formula; space group; method; conduction-band effective mass [m₀]
BaCaSe2; P4/nmm, No. 129; r2SCAN+rVV10; 0.45
sodium trihydrogen selenite; P2_1/c, No. 14; DFT (r2SCAN); 2.40
Cs2Pu3O8(TeO3)2; P-1, No. 2; DFT (r2SCAN); 29.00
Gd2VO4(AsO4); I-4m2; DFT (r2SCAN); 2.40
Bi3O4F; P2/c, No. 13; DFT (r2SCAN); 0.50
CoAuF6; P-1, No. 2; r2SCAN+U+rVV10; 2.90
Ti4BCl6; P-42_1m, No. 113; r2SCAN+U; 4.10
Cs5Ga3Se7; C2/m, No. 12; r2SCAN+rVV10; 1.10
Pb3TeO4I2; Amm2, No. 38; DFT (r2SCAN); 0.44
Eu2B5O9(OH)·H2O; P1, No. 1; DFT (r2SCAN); 0.59
BaZnBe2F8; C2/m, No. 12; DFT (r2SCAN); 0.61
SbO2F; Cc, No. 9; DFT (r2SCAN); 0.49
NaYSi2O6; P2_1/c, No. 14; DFT (r2SCAN); 0.51
Cu2CdGeSeS3; Cm, No. 8; DFT (r2SCAN); 0.14
barium tetrathiophosphate; R-3m, No. 166; r2SCAN+rVV10; 0.44
AgGaSeS; I2_12_12_1, No. 24; DFT (r2SCAN); 0.15
Ca2ZnMoO6; R3, No. 146; DFT (r2SCAN); 5.40
FeBPO4(OH)2; P3_221, No. 154; r2SCAN+U; 29.00
potassium tetrafluorocuprate(II); Cmce, No. 64; DFT (r2SCAN); 6.50
K3BS3O12; Ibca, No. 73; DFT (r2SCAN); 0.62
RbTlNiBr6; P312, No. 149; r2SCAN+U+rVV10; 0.94
LiCuMnCl6; P4_2nm, No. 102; r2SCAN+U; 3.10
C12H8N6; P21/c; r2SCAN+rVV10; 4.20
BaSr2Y6O12; P-6; DFT (r2SCAN); 0.79